r2SCAN predicts that the point defect Sn(Ga) in rocksalt GaTe (space group Fm3̄m, #225) (substitution level 1/27) has a cell parameter a of 5.887 Å, a mean distance between the dopant and its 6 nearest neighbours of 3.039 Å and a relative variation of the volume per atom of 1.000 %. rev-vdW-DF2 predicts that triclinic BiSbSTe₂ (space group P1, #1) has a cell parameter a of 4.240 Å, a b of 7.346 Å and a unit-cell parameter c of 10.11 Å. r2SCAN predicts that the point defect In(Ag) in tetragonal Ag₂PtY (space group I4/mmm, #139) (substitution level 1/18) has a cell parameter a of 4.080 Å, a unit-cell parameter c of 9.133 Å, a mean distance between the dopant and its 12 nearest neighbours of 3.021 Å and a relative variation of the volume per atom of 0.900 %. r2SCAN predicts that monoclinic Pd₂PtBa (space group C2/m, #12) has a cell parameter a of 9.777 Å, a b of 5.645 Å and a unit-cell parameter c of 9.465 Å. r2SCAN gives the point defect Zr(Ti) in orthorhombic PdTiSi (space group Pnma, #62) (substitution level 1/8) a cell parameter a of 6.381 Å, a b of 3.784 Å, a unit-cell parameter c of 7.418 Å, a mean distance between the dopant and its 15 nearest neighbours of 2.987 Å and a relative variation of the volume per atom of 1.528 %. HSE06 predicts that Cs2LiRhCl6 (space group P-3m1) has a cell parameter a of 7.313 Å and a unit-cell parameter c of 6.134 Å. r2SCAN predicts that monoclinic Ga₂PtHf₂ (space group C2/m, #12) has a cell parameter a of 10.05 Å, a b of 4.082 Å and a unit-cell parameter c of 9.646 Å. r2SCAN gives the point defect Pb(Sb) (4-fold site) in orthorhombic PdIrLaSb₂ (space group Cmme, #67) (substitution level 1/12) a cell parameter a of 6.554 Å, a b of 6.568 Å, a unit-cell parameter c of 10.47 Å, a mean distance between the dopant and its 4 nearest neighbours of 2.708 Å and a relative variation of the volume per atom of 0.502 %. r2SCAN gives the point defect Sn(Pb) (4-fold site) in hexagonal Pb₇F₁₂Br₂ (space group P6̄, #174) (substitution level 1/14) a cell parameter a of 10.38 Å, a unit-cell parameter c of 4.018 Å, a mean distance between the dopant and its 4 nearest neighbours of 2.225 Å and a relative variation of the volume per atom of 0.694 %. r2SCAN gives cubic IrRuTaSc (space group F4̄3m, #216) a cell parameter a of 6.359 Å. PBEsol predicts that the point defect Lu(Sc) in cubic SnCo₂Sc (space group Fm3̄m, #225) (substitution level 1/8) has a cell parameter a of 6.136 Å, a mean distance between the dopant and its 8 nearest neighbours of 2.691 Å and a relative variation of the volume per atom of 0.870 %. r²SCAN+D3(BJ) gives monoclinic TaZr₂Se₅Te (space group Cm, #8) a cell parameter a of 19.29 Å, a b of 3.698 Å, a unit-cell parameter c of 6.370 Å, a density ρ of 6.476 g/cm³, a mean nearest-neighbour distance of 2.656 Å and a β angle of the conventional unit cell of 90.04 degrees. r2SCAN gives rhombohedral WRbBr₆ (space group R3̄m, #166) a cell parameter a of 10.15 Å, a unit-cell parameter c of 9.002 Å, a density ρ of 4.642 g/cm³, a mean nearest-neighbour distance of 2.638 Å and an average nearest-neighbor distance around W (CN = 6) of 2.490 Å. r2SCAN predicts that the point defect Ga(Ge) (site 3 of 4) in triclinic SnGe₂Si₄ (space group P1, #1) (substitution level 1/8) has a cell parameter a of 3.922 Å, a b of 6.941 Å, a unit-cell parameter c of 12.16 Å, a mean distance between the dopant and its 4 nearest neighbours of 2.451 Å and a relative variation of the volume per atom of -0.136 %. r2SCAN gives the point defect In(Cu) in melilite-type CuSr₂Si₂O₇ (substitution level 1/4) a cell parameter a of 8.136 Å, a unit-cell parameter c of 5.104 Å, a mean distance between the dopant and its 4 nearest neighbours of 2.030 Å and a relative variation of the volume per atom of 1.367 %. r2SCAN predicts that Sb substituting for Ge in stannite Cu2CdGeSe4 (space group I-42m) (1 in 4) has a cell parameter a of 5.800 Å, a unit-cell parameter c of 11.24 Å, a mean distance between the dopant and its 4 nearest neighbours of 2.662 Å and a relative variation of the volume per atom of 2.348 %.